Simulation summary

Compound	Space group	Case	Theory	Result
HfZrO4	Cmmm	N on O's site, on the 4g site with 1 Hf + 2 Zr neighbours at a mean 2.10 Å	DD-RSH-CAM	r_min(N–O), charge state q = +5 1.23 Å; N dopant offset from the lattice site at q = +5 2.00 Å; r_min(N–Hf), charge state q = 0 2.15 Å; N dopant offset from the lattice site at q = 0 0.02 Å
ferroelectric orthorhombic hafnium oxide	-	N_O defect, substitutional site 4a, first coordination shell 3 × Hf and 1 × O, average site-to-neighbour distance 2.21 Å	DFT-HSE06	r_min(N–O), charge state q = +5 1.26 Å; N dopant offset from the lattice site at q = +5 1.88 Å; r_min(N–O), charge state q = +4 1.32 Å; N dopant offset from the lattice site at q = +4 1.56 Å; r_min(N–O), charge state q = +3 1.43 Å; N dopant offset from the lattice site at q = +3 1.43 Å